Computed values

## gaseous TaCl2I, name: dichloroiodotantalum
ωB97X-D3(BJ) results
remark: a ground state's spin is unsure
Hirshfeld charge of the tantalum atom: 0.41 e
Hirshfeld net atomic charge on each chlorine: -0.14 e
Hirshfeld charge of the iodine atom: -0.13 e
Hirshfeld atomic spin population of tantalum: 1.80
Hirshfeld atomic spin population of each Cl: 0.04
Hirshfeld atomic spin population of iodine: 0.13

## gaseous TaCl5(thf)⁻, doublet, anion of: pentachloro(tetrahydrofuran)tantalum
ωB97X-D3(BJ) results
Hirshfeld charge of the tantalum atom: 0.40 e
minimum Hirshfeld charge on a single Cl atom: -0.30 e
most positive stockholder (Hirshfeld) charge of any Cl atom: -0.29 e
Hirshfeld charge on the tetrahydrofuran ligand: 0.11 e
Hirshfeld atomic spin population of tantalum: 0.76
lowest Hirshfeld spin population on a single Cl atom: 0.02